Simulation summary

| compound | space group | case | method | result |
|---|---|---|---|---|
| orthorhombic Ge17Si3Se36S4 | P222 | - | HSEsol | theoretical minimum direct band gap 2.10 eV; calculated density 2.76 g/cm³; decomposition energy (negative if stable) 62 meV/atom |
| Ca3La7Ce3N13 | R3 | (10-11) surface | r²SCAN | γ_surf 1.0 J m⁻² |
| monoclinic Cu11Zn3GeS15 | Cm | (110) face | r²SCAN | γ_surf 0.6 J m⁻² |
| trigonal NaLa2BiSeS | P3m1 | - | rev-vdW-DF2 | calculated density 5.78 g/cm³ |